formula  system  functional  remark  result
silanol-terminated SiO2 (α-cristobalite, (101) face) with 4.9 single ≡Si–OH sites per nm²  C atom (in C4H13N2Si; bonded to 3 H and N; one of 4 alike) of the adsorbed product of the step O-H* + SiH(NMe2)3 → O-SiH(NMe2)2* + HNMe2, adsorbed at a surface density of 0.61 × 10¹⁴ per cm²  HSE06 ΔSCF on r2SCAN+rVV10 geometries  not checked against measurements; the product may have lower forms  core-level C 1s binding-energy shift (relative to C bonded to 3 H and N in gaseous SiH(NMe2)3) 0.12 eV
(2×2)-O/Ru(0001) (0.25 ML, hcp hollow)  C atom (bonded to 3 C and Ru; one of 2 alike) of intact adsorbed tricarbonyl(2,3-dimethylbutadiene)ruthenium, adsorbed at a surface density of 0.99 × 10¹⁴ per cm²  RPBE ΔSCF on r2SCAN+rVV10 geometries  not checked against measurements; at best metastable, as a reacted form is lower  core-level C 1s binding-energy shift (relative to C bonded to 3 C and Ru in gaseous Ru(dmbd)(CO)3, after adding the adsorbate-free surface's work function) -1.03 eV
hydroxylated monoclinic HfO2(-111), with 2.3 terminal OH and 2.3 bridging OH per nm²  C atom (in C3H9HfNO; bonded to 3 H and C) of the adsorbed product of the step (O)2Hf(NEtMe)2* + H2O → (O)2Hf(NEtMe)(OH)* + HNEtMe (earlier: Hf(NEtMe)4 binds at O-H and loses NEtMe as HNEtMe, then the grafted group loses NEtMe as HNEtMe to another O-H), coverage 0.76 per nm²  PBEsol ΔSCF on r2SCAN+rVV10 geometries  not checked against measurements; the product may have lower forms  core-level C 1s binding-energy shift (relative to C bonded to 3 H and C in gaseous Hf(NEtMe)4) 0.00 eV
hydroxyl-terminated α-Al2O3(0001) at a bridging OH coverage of 15.3 nm⁻²  C atom (bonded to 3 H and Al; one of 2 alike) of intact adsorbed AlMe2Cl, adsorbed at a surface density of 0.73 × 10¹⁴ per cm²  HSE06 ΔSCF on r2SCAN+rVV10 geometries  not checked against measurements  core-level C 1s binding-energy shift (relative to C bonded to 3 H and Al in gaseous AlMe2Cl) -2.56 eV
bare Si(100) in the p(2×2) buckled-dimer reconstruction  C atom (bonded to 3 H and Si; one of 3 alike) of intact adsorbed SiMe3(NMe2), adsorbed at a surface density of 0.85 × 10¹⁴ per cm²  PBEsol ΔSCF on r2SCAN+rVV10 geometries  not checked against measurements  core-level C 1s binding-energy shift (relative to C bonded to 3 H and Si in gaseous SiMe3(NMe2)) -0.12 eV